{"compound": "ClK₂O₆Y", "space_group": "Fm3̄m", "method": "r2SCAN meta-GGA", "density [g/cm³]": 4.120, "mean distance to the nearest neighbour [Å]": 1.958, "lattice constant a [Å]": 7.837, "mean distance from the Cl site to its 6 nearest neighbours [Å]": 1.682}
{"compound": "Al₃N₂Sb", "space_group": "I4̄m2", "method": "r2SCAN meta-GGA", "density [g/cm³]": 4.066, "mean distance to the nearest neighbour [Å]": 2.090, "lattice constant a [Å]": 3.087, "lattice constant c [Å]": 19.78, "mean distance from the Sb site to its 4 nearest neighbours [Å]": 3.087}
{"compound": "CsKRb2Ag4Te4", "space_group": "I4mm", "method": "r2SCAN meta-GGA", "density [g/cm³]": 5.348, "mean distance to the nearest neighbour [Å]": 3.163, "lattice constant a [Å]": 6.951, "lattice constant c [Å]": 16.51, "mean distance from the Ag site to its 4 nearest neighbours [Å]": 2.960}
{"compound": "Al₃CuPt₂", "space_group": "P3̄m1", "method": "GGA-PBEsol", "density [g/cm³]": 10.67, "mean distance to the nearest neighbour [Å]": 2.578, "lattice constant a [Å]": 4.276, "lattice constant c [Å]": 5.255, "mean distance from the Pt site to its 8 nearest neighbours [Å]": 2.622}